DFT results

r²SCAN+rVV10 gives trigonal LiSc$_{2}$O$_{2}$N in P$\bar{3}$m1, #164 a density of 3.77 g/cm3, an E$_{compound}$ − E$_{competing}$ phases of 35 meV per atom and a cohesive energy E$_{c}$ of 6.34 eV/atom. DFT (r2SCAN) gives orthorhombic CsKCoH$_{3}$ in Pnnm, #58 a density of 2.70 g/cm3, a cohesive energy E$_{c}$ of 2.23 eV/atom and a density of states at the Fermi level of 0.21 per eV per atom. DFT (r2SCAN) predicts that rhombohedral TaMn$_{2}$Fe$_{6}$ in R$\bar{3}$, #148 has a formation enthalpy of 0.08 eV/atom. DFT (r2SCAN) gives triclinic AlHf$_{2}$O$_{3}$ in P1, #1 a net magnetization of 0.00 μB per atom. r²SCAN+U gives orthorhombic AlW$_{3}$Mo$_{2}$O$_{12}$ in Cmmm, #65 a stabilisation energy of the lowest-energy order found (collinear or non-collinear) with respect to the candidate's own magnetic order of 1.0 meV per magnetic atom, a non-collinear energy gain ΔE at fixed cell and atomic positions of 1.0 meV per magnetic atom, a ∠(S$_{i}$, S$_{j}$) for the closest spins that are neither parallel nor antiparallel of 144 deg, an energy lowering from the most stable collinear to a non-collinear spin structure of 1.0 meV per magnetic atom, a noncoplanar stabilization energy relative to the most stable coplanar or collinear spin configuration of 0.0 meV per magnetic atom and a stabilisation of the most favourable collinear or non-collinear magnetic structure with respect to FM of 8 meV per magnetic atom. DFT (r2SCAN) gives the (131) surface of orthorhombic Bi$_{2}$TeO$_{6}$ in Cmce, #64 a valence band maximum below the vacuum level of 6.81 eV. DFT (r2SCAN) gives tetragonal Fe$_{2}$Pt$_{5}$Al in P4/mmm, #123 a density of 16.07 g/cm3, an E$_{compound}$ − E$_{competing}$ phases of 42 meV per atom and a cohesive energy E$_{c}$ of 5.65 eV/atom. r²SCAN+U gives tetragonal FeF$_{5}$ in I4$_{1}$md, #109 an E$_{compound}$ − E$_{competing}$ phases of 26 meV per atom.